Calculated properties

According to DFT-r2SCAN, Na3KH2O2Cl2 (space group Pm, No. 6) has a static relative permittivity of 7.1.
Measurements on Hf2La2O7 (pyrochlore, Fd-3m) find a static permittivity of 22 (298 K, approximate, 25 nm epitaxial film on Si(001), high frequency, C-V accumulation capacitance). According to DFT-r2SCAN, Hf2La2O7 (space group Fd-3m, No. 227) (cell parameters taken from Lu2Hf2O7) has a static relative permittivity of 17.5.
According to DFT-PBEsol, NbLu2NaO6 (space group R3, No. 146) has a static relative permittivity of 15.4.
According to DFT-PBEsol, ordered Cd0.25Zn0.75S (space group Amm2, No. 38) (under biaxial strain of +0.8% in the (001) plane) has a static relative permittivity of 9.4.
At the DFT-r2SCAN level, CsHF2 (space group R-3m, No. 166) shows a static relative permittivity of 5.9.
At the DFT-r2SCAN level, TaTi2YO8 (space group I-4m2, No. 119) shows a static relative permittivity of 20.3.
According to DFT-PBEsol, NaLa2TaO6 (space group P21/c) has a static relative permittivity of 28.0.
According to DFT-PBEsol, AlPtTa (space group F-43m, No. 216) (remark: doubtful) has a static relative permittivity of 29.3.